First-principles data

With r2SCAN+rVV10, we obtain for SbSeBr (Pnma) a crystal density of 5.37 g/cm^3, a formation energy with respect to competing phases of -38 meV/atom and a crystal binding energy relative to isolated atoms of 2.82 eV per atom. In the lab, it shows a density of 5.57 g/cm³ (298 K, X-ray). Calculations on double perovskite LiSm2OsO6 with r²SCAN yield a crystal density of 8.31 g/cm^3 and a formation energy with respect to competing phases of -26 meV/atom.